Calculated properties

Crystal & Symmetry & System & Method & Result \\
\hline
AgMnSe$_{2}$ (silver manganese selenide) & P3m1, #156 & - & r2SCAN & largest atomic magnetic moment 3.98 μ_B; saturation magnetic polarisation J$_{s}$ 0.54 T; magnitude of the spin polarization at the Fermi level 100 %; FM stabilisation energy against the most favourable competing order 18 meV per magnetic atom \\
Cs$_{4}$FeO$_{6}$Sb & Amm2, #38 & - & r2SCAN+U & average volume per atom 21 Å^3/atom \\
Be$_{2}$Mg$_{3}$P$_{2}$S$_{2}$ & P$\bar{3}$m1, #164 & - & HSE06+D3 & calculated band gap 2.0 eV \\
Ca$_{3}$NNa$_{5}$Sb & P4mm, #99 & wavelength: 800, thickness: 10 & r2SCAN & yellowness (b*) 6; chroma C* 22; solar absorptance of a flat surface 43 %; T$_{vis}$ (daylight, 10 nm thick film) 78 %; hyperbolic bandwidth 0.00 eV; absolute reflectance anisotropy between polarizations at 800 nm 2 points \\
YRuSi$_{3}$ (yttrium ruthenium silicide) & I4mm, #107 & - & r2SCAN & average volume per atom 17 Å^3/atom \\
CsAgCdTeSe & Pnma & (302) surface & r2SCAN+rVV10 & γ$_{surf}$ 0.4 J/m^2 \\
Ag$_{3}$In$_{8}$Ga intermetallic & Pm$\bar{3}$m, #221 & - & r2SCAN & heat of formation -0.1 eV atom⁻¹ \\
ScSe$_{3}$Si & P$\bar{3}$1m, #162 & - & HSE06 & calculated band gap 1.9 eV \\
Rb$_{2}$TlGaTe$_{4}$ (rubidium thallium gallium telluride) & I$\bar{4}$2m, #121 & - & HSE06 & calculated band gap 1.2 eV \\
SnBi$_{3}$Sb$_{6}$ (tin bismuth antimonide) & P1, #1 & - & r2SCAN+rVV10 & transport spin polarisation P$_{t}$ (negative for minority spin) 0.00 %; root-mean-square Fermi speed ⟨v_F²⟩^(1/2) 8.02 10⁵ m/s; minimum plasma frequency over all directions 2.77 eV; bulk resistivity times mean free path, ρ$_{0λ}$ 31.9 10⁻¹⁶ Ω m²; resistivity × electron MFP, best axis 24.9 10⁻¹⁶ Ω m²; ρλ along the worst axis 47.0 10⁻¹⁶ Ω m² \\
1T-NbS$_{2}$ & - & - & r2SCAN & transport spin polarisation P$_{t}$ (negative for minority spin) 0.00 %; minimum plasma frequency over all directions 2.42 eV; free-carrier plasma frequency along the direction where it is highest 5.24 eV; bulk resistivity times mean free path, ρ$_{0λ}$ 13.0 10⁻¹⁶ Ω m²; resistivity × electron MFP, best axis 10.0 10⁻¹⁶ Ω m²; ρλ along the worst axis 34.1 10⁻¹⁶ Ω m² \\
LaCrOS2 & Pnma & - & Boltzmann equation in r2SCAN & fractional contribution of intermode tunnelling to κ$_{ph}$ at T = 300 K from the phonon Boltzmann equation in r2SCAN 2.00 %; mean ratio of phonon line width to phonon frequency at 300 K (DFT-BTE, r2SCAN) 0.90 % \\